First-principles data

An N atom (bonded to 2 H and N) of intact adsorbed N2H4 on bare Al(111) (coverage 0.91 per nm²) was studied in r2SCAN+rVV10, where its length of the N–H bond equals 1.02 Å, its length of the N–N bond equals 1.46 Å and its Δz above the uppermost heavy atom of the adsorbate-free surface equals 3.2 Å. A Sn_Zn center in cubic ZnS (lowest formation energy configuration for each q) was studied in HSE06 (remark: not checked against measurements), where its (0/+) level relative to the valence band maximum equals 1.80 eV, its pressure coefficient of the (+1/0) charge transition level with respect to the valence band edge equals 21 meV/GPa and its pressure coefficient of the depth of the (+1/0) charge transition level below the conduction band edge equals 42 meV/GPa. Within r2SCAN+rVV10, an O atom (bonded to C, and to Al of the surface) of intact adsorbed hexafluoroacetylacetone (enol) on am-Al2O3 with a surface F concentration of 7.2 at./nm² (θ = 0.90 nm⁻²) (remark: one small patch, and a learned potential made the glass; the surface is metastable, as it has a lower form) is found to have a length of the O–C bond of 1.26 Å, a bond length between adsorbate O and surface Al of 1.86 Å and a Δz above the uppermost heavy atom of the adsorbate-free surface of 0.1 Å. adsorbed CH3NH2 on Si/Ti-terminated Ti5Si3(0001) was studied in RPBE//rev-vdW-DF2 (remark: the same calculation in rev-vdW-DF2 missed its lab check; the program warned about an electronic state), where its energy of adsorption (negative = exothermic) equals -0.85 eV and its E_f [CH4(g)/NH3(g)/H2(g) reference] equals 0.31 eV.